When AgCuCeK2S4 [Cm] is calculated with r2SCAN meta-GGA, the volume is 24 Å³ per atom.
We ran DFT (PBEsol) on Al3Ga2In2N7 [Cm] and found that its volume is 12 Å³ per atom.